Calculated properties

## In4GaP4Sb (space group Imm2), (010) surface, 6.3 Å film
hybrid DFT (HSE06) results
remark: doubtful: it includes the strain energy of another functional's geometry
surface energy: 0.6 J/m²

## Ca₂ZnO₃ (space group Immm)
vdW-DF3-opt2 results
electron effective mass: 0.36 electron masses

## NbPd₄ (space group I4/m), (100) facet, film thickness 6.2 Å
WC results
remark: doubtful: it includes the strain energy of another functional's geometry
surface energy: 2.5 J/m²

## BaRu₂O₈ (space group C2/m)
PBEsol+DMFT results
largest lasting moment of a d shell in the paramagnet: 0.498 μB
largest instantaneous moment of a d shell: 1.720 μB
mass enhancement of the quasiparticles: 1.399

## delafossite AgAlO2 (space group R-3m), Au substituting for Ag, 1 in 7
DFT-PBEsol results
substitution energy: 0.1 eV

## Sb₂SeTe₂ (space group C2/m), 2D form, 1-layer slab
SCAN+rVV10 results
remark: doubtful: it includes the strain energy of another functional's geometry
formation energy: -0.1 eV per atom

## Ni₃CuAl₄ (space group Pmmm), substitutional Zn impurity at the Al site (ZnAl) (next to 8 Ni), 1/16 substitution
hybrid DFT (HSE06) results
substitution energy: 0.8 eV

## Hf2ZrNi4Sb4 (space group I-42m)
hybrid DFT (HSE06) results
computed widest gap near the Fermi level: 0.868 eV
computed gap between filled and empty levels: 0.868 eV

## PtNiGe2 (space group P21/m), Au substituting for Pt, 25% Au
DFT (r2SCAN) results
lattice constant a: 5.431 Å
lattice constant b: 3.642 Å
lattice constant c: 6.134 Å
mean distance from the doped site to its 10 nearest neighbours: 2.754 Å
change in volume per atom: 1.775 %

## PdAuAg₆ (space group P6̄m2), substitutional Zn impurity at the Au site (ZnAu), 1/6 substitution
PET-OMat-S (machine-learned potential) results
substitution energy: 0.1 eV

## La2AuP2O (space group C2/m), (110) surface, 4.0 Å film
HSEsol+SOC results
ionization energy: 4.5 eV

## Ge₃Si₅ (space group P4̄m2), substitutional Al impurity at the Si site (AlSi) (next to 2 Ge and 2 Si), 1/20 substitution
DFT (LDA) results
remark: doubtful: it includes the strain energy of another functional's geometry
substitution energy: 0.6 eV